{"formula": "beryllium- and silicon-codoped wurtzite AlN, with 4.17% and 4.17% of cation sites occupied, respectively", "case": "stress-free, Al44Be2Si2N48 SQS supercell, one configuration", "xc": "DFT-PBEsol", "c-axis longitudinal acoustic velocity with piezoelectric stiffening [km s⁻¹]": 10.86}
{"formula": "indium- and yttrium-codoped wurtzite AlN, with 16.7% and 16.7% of cation sites occupied, respectively", "case": "stress-free, Al32In8Y8N48 SQS supercell, one configuration", "xc": "DFT (LDA)", "c-axis longitudinal acoustic velocity with piezoelectric stiffening [km s⁻¹]": 8.07}
{"formula": "wurtzite-structure AlN with 33.3% of its cation sites occupied by In", "case": "(0001) film, biaxial strain ε = -2%, one quasi-random cation arrangement in an Al32In16N48 cell", "xc": "DFT-PBEsol", "remark": "not checked against measurements", "c-axis longitudinal acoustic velocity with piezoelectric stiffening [km s⁻¹]": 8.57}
{"formula": "wurtzite Al0.67Sc0.33N with Zn on 2.08% of the cation sites and Hf on 2.08% of the cation sites", "case": "stress-free, one quasi-random Al30Sc16HfZnN48 cell", "xc": "r2SCAN+rVV10", "c-axis longitudinal acoustic velocity with piezoelectric stiffening [km s⁻¹]": 8.43}
{"formula": "wurtzite Al0.67Sc0.33N with Be on 12.5% of the cation sites and compensating vacancies on 4.17% of the N sites", "case": "stress-free, one quasi-random Al26Sc16Be6N46 cell", "xc": "r2SCAN+rVV10", "c-axis longitudinal acoustic velocity with piezoelectric stiffening [km s⁻¹]": 8.49}
{"formula": "wurtzite-structure AlN with 50% of its cation sites occupied by Sc", "case": "(0001) film, biaxial strain ε = +1%, one quasi-random cation arrangement in an Al24Sc24N48 cell", "xc": "DFT-r2SCAN", "remark": "not checked against measurements", "c-axis longitudinal acoustic velocity with piezoelectric stiffening [km s⁻¹]": 7.93}
{"formula": "wurtzite-structure Al0.67Sc0.33N with 8.33% of its cation sites occupied by La", "case": "(0001) film, biaxial strain ε = +3%, one quasi-random cation arrangement in an Al28Sc16La4N48 cell", "xc": "r2SCAN+rVV10", "remark": "not checked against measurements", "c-axis longitudinal acoustic velocity with piezoelectric stiffening [km s⁻¹]": 7.83}
{"formula": "calcium- and niobium-codoped wurtzite GaN, with 4.17% and 2.08% of cation sites occupied, respectively", "case": "stress-free, Ga45Ca2NbN48 SQS supercell, one configuration", "xc": "DFT (LDA)", "remark": "not checked against measurements", "c-axis longitudinal acoustic velocity with piezoelectric stiffening [km s⁻¹]": 7.77}
{"formula": "wurtzite AlN with Be on 8.33% of the cation sites and Si on 8.33% of the cation sites", "case": "stress-free, one quasi-random Al40Be4Si4N48 cell", "xc": "DFT-HSE06", "c-axis longitudinal acoustic velocity with piezoelectric stiffening [km s⁻¹]": 11.03}
{"formula": "magnesium- and zirconium-codoped wurtzite Al0.75Sc0.25N, with 8.33% and 8.33% of cation sites occupied, respectively", "case": "stress-free, Al28Sc12Zr4Mg4N48 SQS supercell, one configuration", "xc": "r2SCAN+rVV10", "c-axis longitudinal acoustic velocity with piezoelectric stiffening [km s⁻¹]": 8.37}
{"formula": "wurtzite Al0.83Sc0.17N with Lu on 8.33% of the cation sites", "case": "stress-free, one quasi-random Al36Sc8Lu4N48 cell", "xc": "DFT-r2SCAN", "c-axis longitudinal acoustic velocity with piezoelectric stiffening [km s⁻¹]": 8.47}
{"formula": "wurtzite-structure Al0.67Sc0.33N with 8.33% of its cation sites occupied by B", "case": "stress-free, Al28Sc16B4N48 SQS supercell, one configuration", "xc": "DFT-PBEsol", "c-axis longitudinal acoustic velocity with piezoelectric stiffening [km s⁻¹]": 7.78}
{"formula": "wz-Zn0.67Mg0.33O alloyed with Se at an anion fraction of 2.08%", "case": "stress-free, Zn32Mg16O47Se SQS supercell, one configuration", "xc": "r2SCAN+rVV10", "remark": "not checked against measurements", "c-axis longitudinal acoustic velocity with piezoelectric stiffening [km s⁻¹]": 6.75}
{"formula": "wurtzite-structure Al0.67Sc0.33N with 16.7% of its cation sites occupied by B", "case": "(0001) film, biaxial strain ε = -2%, one quasi-random cation arrangement in an Al24Sc16B8N48 cell", "xc": "r2SCAN+rVV10", "remark": "not checked against measurements", "c-axis longitudinal acoustic velocity with piezoelectric stiffening [km s⁻¹]": 8.86}
{"formula": "wz-GaN alloyed with P at an anion fraction of 4.17%", "case": "unstrained Ga48P2N46 supercell", "xc": "DFT-PBEsol", "remark": "not checked against measurements", "c-axis longitudinal acoustic velocity with piezoelectric stiffening [km s⁻¹]": 7.87}
{"formula": "wurtzite AlN with B on 4.17% of the cation sites", "case": "(0001) film at +1% biaxial strain, one quasi-random Al46B2N48 cell", "xc": "DFT-PBEsol", "remark": "not checked against measurements", "c-axis longitudinal acoustic velocity with piezoelectric stiffening [km s⁻¹]": 10.69}
{"formula": "Ca-substituted wurtzite Al0.67Sc0.33N, 12.5% on cation sites, with 4.17% of N sites vacant to compensate", "case": "stress-free, Al26Sc16Ca6N46 SQS supercell, one configuration", "xc": "r2SCAN+rVV10", "remark": "linear only in small strains", "c-axis longitudinal acoustic velocity with piezoelectric stiffening [km s⁻¹]": 8.03}
{"formula": "wurtzite-structure ZnO with 25% of its cation sites occupied by Ca", "case": "(0001) film, biaxial strain ε = +1%, one quasi-random cation arrangement in a Zn36Ca12O48 cell", "xc": "DFT (LDA)", "remark": "not checked against measurements", "c-axis longitudinal acoustic velocity with piezoelectric stiffening [km s⁻¹]": 5.91}
{"formula": "strontium- and tin-codoped wurtzite AlN, with 8.33% and 8.33% of cation sites occupied, respectively", "case": "stress-free, Al40Sr4Sn4N48 SQS supercell, one configuration", "xc": "r2SCAN+rVV10", "c-axis longitudinal acoustic velocity with piezoelectric stiffening [km s⁻¹]": 9.23}
{"formula": "wurtzite AlN with La on 8.33% of the cation sites", "case": "stress-free, one quasi-random Al44La4N48 cell", "xc": "DFT (LDA)", "c-axis longitudinal acoustic velocity with piezoelectric stiffening [km s⁻¹]": 9.58}
{"formula": "wurtzite AlN with Lu on 8.33% of the cation sites", "case": "(0001) film at -3% biaxial strain, one quasi-random Al44Lu4N48 cell", "xc": "DFT (LDA)", "remark": "not checked against measurements", "c-axis longitudinal acoustic velocity with piezoelectric stiffening [km s⁻¹]": 9.79}
{"formula": "zinc- and silicon-codoped wurtzite AlN, with 16.7% and 16.7% of cation sites occupied, respectively", "case": "(0001) film, biaxial strain ε = 0%, one quasi-random cation arrangement in an Al32Zn8Si8N48 cell", "xc": "DFT-PBEsol", "remark": "not checked against measurements", "c-axis longitudinal acoustic velocity with piezoelectric stiffening [km s⁻¹]": 10.03}
{"formula": "wurtzite GaN with Mg on 16.7% of the cation sites and Zr on 16.7% of the cation sites", "case": "(0001) film at +2% biaxial strain, one quasi-random Ga32Mg8Zr8N48 cell", "xc": "DFT-PBEsol", "remark": "not checked against measurements", "c-axis longitudinal acoustic velocity with piezoelectric stiffening [km s⁻¹]": 6.61}
{"formula": "wurtzite-structure GaN with 25% of its cation sites occupied by Fe", "case": "stress-free, Ga36Fe12N48 SQS supercell, one configuration", "xc": "DFT-r2SCAN", "remark": "not checked against measurements; the gap is narrow, which makes responses unsure; an electronic state is unsure", "c-axis longitudinal acoustic velocity with piezoelectric stiffening [km s⁻¹]": 7.85}